DFT results

* clean Ge(111)-2×2 adatom surface, reaction SiH4(g) → SiH3* + H* (dissociative adsorption; SiH3 goes to the Ge rest atom and H to the Ge adatom) at an adatom and the nearest rest atom (bare Ge and bare Ge), lateral cell area of 1.66 nm²: rev-vdW-DF2//r2SCAN+rVV10 (remark: r2SCAN+rVV10 missed its lab check on barriers) ΔE‡ (from the adsorbed state) 0.92 eV, apparent barrier referenced to separated reactants 0.68 eV, reverse activation barrier E_a(rev) 1.23 eV, overall barrier height, largest energy difference between any state and a later, higher one 0.92 eV
* AlH₂(AsH₃)⁺ + H + 2e⁻ channel in electron ionization of gaseous AlH₃(AsH₃): CCSD(T)//ωB97X-D3(BJ) (remark: not checked against measurements) reaction threshold energy from thermochemistry at 0 K 9.51 eV
* gaseous SiMe3(NHtBu)⁺, doublet, cation of: (tert-butylamino)trimethylsilane: ωB97X-D3(BJ) highest Hirshfeld spin population on one methyl ligand 0.03, Hirshfeld spin population on the tert-butylamido ligand 0.91
* a-Si₃N₄ with 4.3 NH₂/nm² and 4.3 NH/nm², SiH2I2 adsorbed, slab cell with a surface area of 1.16 nm²: r2SCAN+rVV10 (remark: one patch of a glass that a learned potential made; the adsorbed molecule has a nearly broken bond; the slab has a lower form) nearest-neighbor distance from the molecule's Si to surface N 1.88 Å, maximum fractional increase in the molecule's Si-I bond length upon adsorption 21 %, q_Bader of the adsorbed molecule -0.01 e